Simulation summary

Formula  Symmetry  Method  Reflectance (450 nm) [%]  Reflectance (550 nm) [%]  Reflectance (633 nm) [%]  Reflectance (650 nm) [%]
Cr2NiIr2  C2/m  r²SCAN  66  68  68  68
CuIr9V2  P4/mmm  r²SCAN  72  72  72  72
AgGaSn  Cm  r²SCAN  79  79  80  80
Ag4Bi2Sr  R-3m  r²SCAN  46  52  54  54
PPt3Y2  Fmmm  r²SCAN  46  52  56  56
CInLa2Y  P4/mmm  r²SCAN  46  51  48  48
La8AsP3Te4  R-3m  r²SCAN+rVV10  27  27  20  19
Ba4Pd3Si  Pmm2  r²SCAN  41  43  42  41